DFT results

When gallium-doped wurtzite Al$_{0.67}$Sc$_{0.33}$N (16.7% of cation sites) ((0001) film at +3% biaxial strain, one quasi-random Al24Sc16Ga8N48 cell) is calculated with r2SCAN+rVV10, the effective coordination number around Al is 4.0, the average bond length of Al is 1.925 Å, the effective coordination number around Sc is 4.1, the average bond length of Sc is 2.110 Å, the effective coordination number around Ga is 4.0 and the average bond length of Ga is 1.984 Å.